a learned potential, on a structure that the potential relaxed and DFT didn't run on Li2Y2Cu2P3 (P-3m1, #164) finished: volume after relaxation with a machine-learning interatomic potential instead of DFT = 16.35 Å³/atom, MLIP formation energy (MLIP-relaxed structure, no DFT relaxation) = -1.070 eV atom⁻¹, energy relative to competing phases from a machine-learning potential, on a geometry optimized with the potential but not with DFT = 27 meV per atom
DFT-r2SCAN run on CaPtZn(100) slab (Pnma, #62) finished: workfunction = 2.53 eV
DFT-r2SCAN run on CaCu2S2 (P-3m1, #164) finished: net magnetic moment μ = 0.00 μB/atom
r²SCAN+rVV10 run on Li2Ce4N4S3 (I4/mmm) finished: net magnetic moment μ = 0.00 μB/atom
optB86b-vdW run on BiSn7F32 (P4/mmm) finished: net magnetic moment μ = 0.00 μB/atom
DFT-r2SCAN run on YCoGa (Pnma, #62) finished: mean atomic volume = 18.2 Å³/atom
DFT-r2SCAN run on AcSi2P2N7 (Pmn21, #31) finished: mean atomic volume = 11.7 Å³/atom
r²SCAN+D4 run on AgBiSbTe4 (R3m, #160) finished: net magnetic moment μ = 0.00 μB/atom
DFT-r2SCAN run on Co2TlAs2 (I4/mmm, #139) finished: mean atomic volume = 19.1 Å³/atom
vdW-DF-cx run on Be4TeSe3 (R3m, #160) finished: formation energy = -0.68 eV atom⁻¹
DFT-r2SCAN run on Tm2BC2 (I4/mmm, #139) finished: volumetric mass density = 9.08 g/cm³, E_compound − E_competing phases = 6 meV per atom, D(EF) = 0.38 per eV per atom
r²SCAN+rVV10 run on BaPd2Sb2 (I4/mmm, #139) finished: formation energy = -0.86 eV atom⁻¹
r²SCAN+rVV10 run on ReSiN3(0001) slab (P-3m1, #164) finished: workfunction = 3.42 eV
r²SCAN+rVV10 run on CdI2-type anhydrous magnesium chloride finished: net magnetic moment μ = 0.00 μB/atom
DFT-PBEsol run on AcNi2Th2N5 (Immm, #71) finished: net magnetic moment μ = 0.00 μB/atom
a learned potential, which relaxed it where DFT didn't run on La2NiCu2Ge5 (P4mm, #99) finished: MLIP-relaxed volume = 18.28 Å³/atom, E_form (relaxed and evaluated with an ML potential) = -0.577 eV atom⁻¹, distance to the convex hull for the structure optimised solely with a machine-learnt potential = 59 meV per atom